## graphite (C) (space group P63/mmc), Zn substituting for C (site 1 of 2), 1 in 48
MS0 results
calculated energy of the lowest unoccupied state relative to the highest occupied state: 0.000 eV

## monoclinic AgNCO (space group #11), point defect Be(N), 1 of 12 replaced
RS-DDH results
calculated energy of the lowest unoccupied state relative to the highest occupied state: 2.268 eV
net spin magnetic moment per cell: 1 Bohr magnetons
maximum spin magnetic moment on a single atom: 0.089 Bohr magnetons

## Ag2HgSiS2Se2 (space group C2), Sb substituting for Se, 1 in 8
GGA-PBEsol results
calculated energy of the lowest unoccupied state relative to the highest occupied state: 0.000 eV

## rhombohedral Cd₁₀Hg₂SbSe₁₁ (space group #146)
GGA-PBEsol results
calculated energy of the lowest unoccupied state relative to the highest occupied state: 0.000 eV